Mg₂RbCsBr₃I₃ (space group P6̄m2) | RPBE (remark: doubtful: the cell and its end members may not have kept one structure) | mixing enthalpy with respect to P6̄m2 Cs₂Mg₂Br₃I₃ and P6̄m2 Rb₂Mg₂Br₃I₃: 0.914 meV per atom